Calculated properties

r2SCAN + SOC gives triclinic V$_3$Mg$_2$NaO$_{10}$ [P$\bar{1}$, no. 2] a magnitude of the valence-band spin splitting of 0.00 meV, a valence-band spin-splitting constant of 0.00 eV Å, a conduction-band spin splitting of 0.00 meV and a conduction-band spin-splitting constant α of 0.00 eV Å.
r2SCAN gives rhombohedral PaK$_6$O$_6$ [R$\bar{3}$, no. 148] a convex hull distance ΔE$_{hull}$ of 23 meV per atom, an E$_{coh}$ of 4.28 eV per atom, a calculated density of 3.70 g/cc and a ΔE$_f$ with SOC of -2.112 eV per atom.
r2SCAN+U predicts that trigonal FeMgTeO$_6$ [P312, no. 149] has a maximum sphere-projected spin moment of 3.36 μ_B.
r2SCAN predicts that tetragonal SnRh$_6$Tc [P4/mmm, no. 123] has a worst-axis ρ$_{0λ}$ of 18.5 ×10⁻¹⁶ Ω m².
r2SCAN+rVV10 shifted to the HSE06 gap predicts that triclinic C$_{11}$H$_{10}$N$_2$O$_3$S [P$\bar{1}$, no. 2] has a refractive index at 589 nm in a direction 34° from the b axis of 1.70, an index of refraction at 589 nm along a principal axis tilted 32° from a of 2.61 and a refractive index (589 nm, 38° from c) of 3.00.
r2SCAN predicts that tetragonal PdZn$_2$O$_4$ [P4$_1$22, no. 91] has a calculated band gap of 1.60 eV.
r2SCAN+U+rVV10 predicts that monoclinic C$_4$H$_{12}$N$_2$O$_6$V$_2$ [P2$_1$/c, no. 14] has an average volume of nitrogen atoms by Bader partitioning of 10.7 Å3, an average volume of hydrogen atoms by Bader partitioning of 4.3 Å3, an average volume of vanadium atoms by Bader partitioning of 7.8 Å3, an average volume of carbon atoms by Bader partitioning of 7.8 Å3 and an average volume of oxygen atoms by Bader partitioning of 17.7 Å3.
r2SCAN predicts that 119Sn Mössbauer spectroscopy of monoclinic Sn$_2$Mg$_3$Ba [C2/m, no. 12] has a ⟨δ⟩ relative to CaSnO$_3$ or SnO$_2$ of 1.95 mm/s.
r2SCAN predicts that monoclinic Al$_4$PdRh [C2/m, no. 12] has an optical dielectric constant (real part, 633 nm) of 7.2 and an imaginary dielectric function ε$_2$(633 nm) of 22.
r2SCAN gives rhombohedral CrMo$_3$Zr$_2$ [R$\bar{3}$m, no. 166] a site-averaged Cr spin moment (incl. induced contributions) of 1.32 μ_B.
r2SCAN + SOC gives cubic Al$_2$IrCr [Fm$\bar{3}$m, no. 225] an orbital magnetic moment of chromium with spins along the a axis of 0.027 μ_B and an orbital magnetic moment of aluminum with spins along the a axis of 0.004 μ_B.
HSE06 gives Cs3Er2PuS6 [C2/m] (remark: 4f levels left out) a calculated band gap of 2.26 eV.
r2SCAN predicts that orthorhombic Ru$_5$VNb$_2$ [Pbam, no. 55] has an imaginary part of the interband dielectric function at 3 eV of 36 and an imaginary part of the interband dielectric function at 5 eV of 13.
r2SCAN predicts that rhombohedral Zn$_{17}$Lu$_2$ [R$\bar{3}$m, no. 166] has a second-order elastic constant C$_{11}$ of 182 GPa, a second-order elastic constant C$_{12}$ of 60.8 GPa, a second-order elastic constant C$_{13}$ of 51.6 GPa, a second-order elastic constant C$_{33}$ of 190 GPa, a second-order elastic constant C$_{44}$ of 59.3 GPa and a second-order elastic constant C$_{14}$ of -3.0 GPa.
r2SCAN gives Hf4FeAl [P4/mcc] an average volume of hafnium atoms by Bader partitioning of 18.6 Å3, an average volume of iron atoms by Bader partitioning of 19.9 Å3 and an average volume of aluminum atoms by Bader partitioning of 22.5 Å3.
r2SCAN predicts that NbMo [Pm-3m] has a mean Bader effective charge Q$_B$ of Nb of 0.57 e and a mean Bader effective charge Q$_B$ of Mo of -0.57 e.
r2SCAN gives trigonal AlRbCsF$_6$ [P3m1, no. 156] a nearest-neighbour Al–F distance of 1.80 Å, a nearest-neighbour Rb–F distance of 3.03 Å and a nearest-neighbour Cs–F distance of 3.04 Å.
r2SCAN+rVV10 predicts that triclinic C$_{11}$H$_{15}$N$_3$O$_7$ [P$\bar{1}$, no. 2] has an E$_f$ of -0.32 eV per atom.
r2SCAN+rVV10 gives monoclinic C$_{13}$H$_{18}$O$_6$ [C2, no. 5] a nearest-neighbour C–H distance of 1.08 Å, a nearest-neighbour C–O distance of 1.21 Å and a shortest C–C distance of 1.34 Å.
r2SCAN + SOC predicts that C11H21AlO6 [P-1] has a magnitude of the valence-band spin splitting of 0.00 meV, a valence-band spin-splitting constant of 0.00 eV Å, a conduction-band spin splitting of 0.00 meV and a conduction-band spin-splitting constant α of 0.00 eV Å.
r2SCAN+rVV10 predicts that orthorhombic BiCa$_4$SbS [Cmcm, no. 63] has an EFG V$_{zz}$ (Bi) of -26.5 ×10²¹ V/m², a Bi-site field-gradient asymmetry parameter of 0.03, a size of the Bi NMR quadrupolar coupling C$_Q$ of 271 MHz, a highest Bi NQR frequency of 45.1 MHz, an EFG V$_{zz}$ (Sb) of -11.8 ×10²¹ V/m² and a Sb-site field-gradient asymmetry parameter of 0.04.
r2SCAN+rVV10 predicts that Ca4Rh [Cmce] has a per-atom electron population of the occupied Rh(4d) states of 9.2 and a barycentre of the filled part of the Rh 4d band referenced to the Fermi energy of -1.94 eV.
r2SCAN predicts that orthorhombic ZrHf$_6$Mg [Amm2, no. 38] has an E$_f$ of 0.05 eV per atom.
r2SCAN+rVV10 predicts that monoclinic PuAg$_2$Br$_6$ [P2$_1$/c, no. 14] has a cell volume per atom of 28.7 Å3/atom.
r2SCAN+U+rVV10 gives monoclinic TiInRb$_2$Cl$_6$ [P2$_1$/c, no. 14] a magnetic polarization J of 0.039 T.
HSE06 predicts that monoclinic MnAcCsTe$_3$ [P2$_1$/m, no. 11] has a calculated E$_g$^dir of 2.54 eV and a calculated band-gap energy (incl. SOC) of 2.29 eV.
r2SCAN shifted to the HSE06 gap + SOC gives CsRb2I2Br [I4/mmm] a RI (long-wavelength limit) of 1.68, an ion-clamped dielectric constant of 2.81, a 589 nm refractive index of 1.71, a birefringence in the long-wavelength limit of 0.004, an optical birefringence at 589 nm of 0.004 and a V-number of 29.
r2SCAN gives orthorhombic Al$_3$Au$_2$NiZr$_2$Hf [Amm2, no. 38] an abs. cross section per particle volume (small sphere in water, 400–700 nm) of 14 μm²/μm³ and an abs. cross section per particle volume (small sphere in water, 700–1350 nm) of 4.8 μm²/μm³.
r2SCAN shifted to the HSE06 gap predicts that triclinic Mo$_3$KCsO$_{10}$ [P$\bar{1}$, no. 2] has an index of refraction at 589 nm along a principal axis tilted 35° from a of 1.96, a refractive index (589 nm, 48° from c) of 2.00 and a refractive index at 589 nm in a direction 55° from the b axis of 2.05.
r2SCAN predicts that tetragonal AlRh$_5$Ca$_2$Si$_2$ [P4/mbm, no. 127] has a second-order elastic constant C$_{11}$ of 226 GPa, a second-order elastic constant C$_{12}$ of 113 GPa, a second-order elastic constant C$_{13}$ of 112 GPa, a second-order elastic constant C$_{33}$ of 201 GPa, a second-order elastic constant C$_{44}$ of 70.6 GPa and a second-order elastic constant C$_{66}$ of 79.1 GPa.
r2SCAN+rVV10 predicts that triclinic Re$_2$AgO$_8$ [P$\bar{1}$, no. 2] has a nearest-neighbour Re–O distance of 1.70 Å and a nearest-neighbour Ag–O distance of 2.11 Å.
HSE06 predicts that Fe2Ni5Si [Pbam] has a calculated band gap of 0.00 eV.